{"formula": "Sr₃As₄ (110) (Fdd2) deposited on FeAs₂ (101) (Pnnm), coincidence cell 2", "xc": "r2SCAN+rVV10", "work of separation [J/m2]": 1.25, "shortest film–substrate distance [Å]": 2.38, "dipole potential step across the interface [eV]": -1.44}
{"formula": "I4/mmm Ca4Sb2O(001) on Fm-3m SrTe(100)", "xc": "r2SCAN+rVV10", "work of separation [J/m2]": 0.991, "shortest film–substrate distance [Å]": 3.11, "dipole potential step across the interface [eV]": 0.180}
{"formula": "P41212 Ti5Si4(001) on P213 RuGe(100)", "xc": "r2SCAN+rVV10", "remark": "this method failed a lab check: work of separation", "work of separation [J/m2]": 3.97}
{"formula": "Ge₃N₄ (101̄0) (P31c) deposited on InGaO₃ (0001) (P6₃/mmc)", "xc": "r2SCAN+rVV10", "work of separation [J/m2]": 1.44, "shortest film–substrate distance [Å]": 1.71, "dipole potential step across the interface [eV]": -0.324}
{"formula": "HfW₂ (110) (Fd3̄m) deposited on Cu (110) (Fm3̄m), coincidence cell 3", "xc": "r2SCAN+rVV10", "work of separation [J/m2]": 4.21, "shortest film–substrate distance [Å]": 2.42, "ΔΦ (HfW₂ relative to Cu) [eV]": -0.823}
{"formula": "NaCl (100) (Fm3̄m) deposited on K₂Pt (110) (Fm3̄m), coincidence cell 3", "xc": "r2SCAN+rVV10", "work of separation [J/m2]": 0.295, "shortest film–substrate distance [Å]": 2.96, "dipole potential step across the interface [eV]": 0.384}
{"formula": "MnPd (110) (P4/mmm) deposited on As (0001) (R3̄m)", "xc": "r2SCAN+rVV10", "work of separation [J/m2]": 1.44, "shortest film–substrate distance [Å]": 2.45, "ΔΦ (MnPd relative to As) [eV]": -0.180}
{"formula": "TiPtSn (100) (F4̄3m) deposited on FeSi (100) (P2₁3), coincidence cell 2", "xc": "r2SCAN+rVV10", "work of separation [J/m2]": 3.18, "shortest film–substrate distance [Å]": 2.35, "dipole potential step across the interface [eV]": -0.0801}
{"formula": "TiN (100) (Fm3̄m) deposited on Co₂B (110) (I4/mcm)", "xc": "r2SCAN+rVV10", "work of separation [J/m2]": 2.96, "shortest film–substrate distance [Å]": 1.95, "ΔΦ (TiN relative to Co₂B) [eV]": -2.01}
{"formula": "P42/mnm ZnF2(100) on P21/c Pb2O3(100)", "xc": "r2SCAN+rVV10", "work of separation [J/m2]": 0.586, "shortest film–substrate distance [Å]": 1.98, "dipole potential step across the interface [eV]": 2.19}
{"formula": "TmMg (100) (Pm3̄m) deposited on SrCN₂ (011̄2) (R3̄m)", "xc": "r2SCAN+rVV10", "remark": "this method failed a lab check: work of separation", "work of separation [J/m2]": 0.940}
{"formula": "Sb₂Te₃ (0001) (R3̄m) deposited on Y₃TaO₇ (110) (C222₁)", "xc": "r2SCAN+rVV10", "work of separation [J/m2]": 0.392, "shortest film–substrate distance [Å]": 2.74, "dipole potential step across the interface [eV]": -0.124}